{"formula": "AgCu3Ni2Sn2", "sg": "Pm", "case": "+1% biaxial strain in the (001) plane", "xc": "SevenNet-l3i5 (machine-learned potential)", "ΔE vs. the undeformed cell [meV atom⁻¹]": 1.278, "avg. in-plane stress (+ = tension) [GPa]": 1.323}
{"formula": "SnSi3Ge4", "sg": "#215", "case": "-0.75% biaxial strain in the (111) plane", "xc": "GFN1-xTB (tight binding)", "ΔE vs. the undeformed cell [meV atom⁻¹]": 1.165, "avg. in-plane stress (+ = tension) [GPa]": -1.047}
{"formula": "α-cristobalite SiO2", "sg": "P43212", "case": "+2% uniaxial strain along [110], other dimensions held", "xc": "Vashishta (force field)", "ΔE vs. the undeformed cell [meV atom⁻¹]": 0.960, "uniaxial tensile stress (negative in compression) [GPa]": 1.122}
{"formula": "In3AlO6", "sg": "R3", "case": "-3.6% biaxial strain in the (0001) plane, other dimensions held", "xc": "MACE-MPA-0 (machine-learned potential)", "ΔE vs. the undeformed cell [meV atom⁻¹]": 46.44, "avg. in-plane stress (+ = tension) [GPa]": -18.99}
{"formula": "Cd5SeTe4", "sg": "#82", "case": "+4.5% uniaxial strain along [110]", "xc": "bond-order (force field)", "ΔE vs. the undeformed cell [meV atom⁻¹]": 8.508, "uniaxial tensile stress (negative in compression) [GPa]": 1.873}
{"formula": "InGa2N3", "sg": "Cm", "case": "-2% biaxial strain in the (100) plane", "xc": "PET-OMAD-S+D3(BJ) (machine-learned potential)", "ΔE vs. the undeformed cell [meV atom⁻¹]": 11.23, "avg. in-plane stress (+ = tension) [GPa]": -7.409}
{"formula": "CaCdCo4O8", "sg": "#216", "case": "-2% biaxial strain in the (001) plane", "xc": "GGA-PBE", "ΔE vs. the undeformed cell [meV atom⁻¹]": 3.340, "avg. in-plane stress (+ = tension) [GPa]": -2.209}
{"formula": "gamma′-Fe3PdN", "case": "+1.5% biaxial strain in the (001) plane", "xc": "MACE-MPA-0 (machine-learned potential)", "ΔE vs. the undeformed cell [meV atom⁻¹]": 3.728, "avg. in-plane stress (+ = tension) [GPa]": 3.441}
{"formula": "GeS", "case": "free-standing 2D crystal, -0.75% biaxial strain in its plane", "xc": "MACE-MPA-0 (machine-learned potential)", "ΔE vs. the undeformed cell [meV atom⁻¹]": 0.695, "avg. in-plane σ_2D (tension > 0) [N/m]": -0.391}
{"formula": "perovskite KTaO3", "case": "+1.6% biaxial strain in the (001) plane, other dimensions held", "xc": "MACE-MPA-0 (machine-learned potential)", "ΔE vs. the undeformed cell [meV atom⁻¹]": 8.908, "avg. in-plane stress (+ = tension) [GPa]": 6.545}
{"formula": "Mn6IrPt", "sg": "#187", "case": "+1% biaxial strain in the (0001) plane", "xc": "DFT-LDA", "remark": "doubtful: it includes the strain energy of another functional's geometry", "ΔE vs. the undeformed cell [meV atom⁻¹]": 19.29}
{"formula": "SnSi5C6", "sg": "P3m1", "case": "-4.5% biaxial strain in the (0001) plane", "xc": "PET-OMat-S (machine-learned potential)", "ΔE vs. the undeformed cell [meV atom⁻¹]": 75.53, "avg. in-plane stress (+ = tension) [GPa]": -25.85}